amorphous Al2O3 with 7.2 F atoms/nm², surface Al atom (bonded to F and 3 O, and to 2 F of the adsorbate; 3.4 Å below the adsorbate-free surface's top heavy atom) beside intact adsorbed WF6, surface coverage 0.90 nm⁻² | r2SCAN on r2SCAN+rVV10 geometries (remark: one small patch, and a learned potential made the glass; the surface is metastable, as it has a lower form; a bond of the surface opens) | ground-state q_Bader(Al): 2.53 e | Bader charge of Al with the core hole (hole charge included): 3.04 e